We ran DFT-PBEsol on tetragonal Ti3MoGa4 (space group I4/mmm, #139) and found that its calculated density is 7.22 g/cc, its energy above the convex hull of competing phases is 66 meV per atom and its density of states at the Fermi level is 0.65 per eV per atom.
When tetragonal Na2Mg2OS2 (space group I4/mmm, #139) is calculated with a learned potential, on a structure that the potential relaxed and DFT didn't, the MLIP-relaxed volume (no DFT relaxation) is 16.29 Å3/atom, the formation energy from a machine-learning potential on its own relaxed structure without DFT relaxation is -1.896 eV atom⁻¹ and the MLIP energy above competing phases (MLIP-relaxed structure, no DFT relaxation) is 44 meV per atom.
When hexagonal AgRhS2 (space group P6_3/mmc, #194) is calculated with r²SCAN+rVV10, the V/N is 19.1 Å3/atom.
We ran DFT-r2SCAN on the (100) surface of TbNiIrAs2 (space group P4/nmm) (no spin) and found that its specific surface energy is 1.08 J/m^2.
When the (0001) surface of KSbO3 (space group R-3) is calculated with r²SCAN+rVV10, the IP is 4.18 eV.
When the tetragonal AlAsO4 (100) surface (space group I4_1md, #109) is calculated with r²SCAN+rVV10, the IP is 8.14 eV.
We ran r²SCAN+rVV10 on triclinic HgS8 (space group P1, #1) (no spin) and found that its E_f is 0.09 eV atom⁻¹.
When orthorhombic SrHf2(CN2)5 (space group Pmmm, #47) is calculated with DFT-r2SCAN, the calculated density is 3.89 g/cc, the energy above the convex hull of competing phases is 67 meV per atom and the energy of cohesion is 6.24 eV atom⁻¹.
When monoclinic MgUO2Cl4 (space group C2/m, #12) is calculated with r²SCAN+rVV10, the V/N is 21.8 Å3/atom.
When Tl3NbS4 (space group I-43m) is calculated with DFT-HSE06, the calculated band-gap energy is 3.13 eV. Experiment gives it a band gap of 2.58 eV.
We ran DFT-r2SCAN on orthorhombic SrSc3HfInCON (space group Cmcm, #63) and found that its calculated band-gap energy is 0.00 eV.
We ran DFT-r2SCAN on tetragonal Zr5Ge2Si (space group I4/mcm, #140) and found that its modulus of elasticity in shear is 61 GPa and its Young modulus is 159 GPa.
When tetragonal MnIrAl2 (space group I4/mmm, #139) is calculated with DFT-r2SCAN, the V/N is 13.7 Å3/atom.
When an interstitial H atom (H(i)) in monoclinic CuHg2Be2GaTe6 (space group C2, #5) is calculated with the study of a defect (r²SCAN+rVV10, against HSE06's band edges), the ΔHf of the defect at EF = E_VBM + Eg/2 in its most favorable growth limit is 1.95 eV.
We ran r²SCAN+rVV10 on the orthorhombic Rb3VSe4 (210) surface (space group Pnma, #62) and found that its specific surface energy is 0.32 J/m^2.
We ran DFT-r2SCAN on chalcopyrite ZnSiP2 (space group I-42d) and found that its calculated minimum direct band gap is 1.55 eV. Measurements on it find a smallest direct gap of 2.96 eV (298 K).